Calculated properties

La5Ca3Se8 (No. 166) by r2SCAN+rVV10 -> shortest Ca–Se bond length 2.95 Å, shortest La–Se bond length 3.01 Å
NpNBr (No. 166) by r2SCAN+rVV10 -> shortest Np–N bond length 2.27 Å, shortest Np–Br bond length 3.01 Å
Mg4Rh2PdAu (R-3m) by r²SCAN -> shortest Mg–Pd bond length 2.67 Å, shortest Mg–Rh bond length 2.69 Å, shortest Mg–Au bond length 2.73 Å
CsAgTcF6 (P-31c) by r²SCAN -> shortest Tc–F bond length 1.95 Å, shortest Ag–F bond length 2.47 Å, shortest Cs–F bond length 3.00 Å
Au3Cu2Pd3 (No. 71) by r²SCAN -> shortest Pd–Cu bond length 2.61 Å, shortest Cu–Au bond length 2.62 Å, shortest Pd–Au bond length 2.82 Å
Co2PdGe2 (P4/mbm) by r²SCAN -> shortest Co–Ge bond length 2.41 Å, shortest Pd–Ge bond length 2.57 Å
Ti5TlSe8 (No. 12) by r²SCAN -> shortest Ti–Se bond length 2.49 Å, shortest Tl–Se bond length 3.48 Å
tetragonal potassium hexabromotellurate(IV) by r2SCAN+rVV10 -> shortest Te–Br bond length 2.71 Å, shortest K–Br bond length 3.40 Å